Computed values

A neutral N-on-Se antisite in ZnN2H4Se in P21 (32-atom cell) was studied in DFT (PBEsol), where its average outward displacement of the defect's nearest neighbors equals -0.110 Å and its largest displacement magnitude among host-lattice atoms equals 0.344 Å.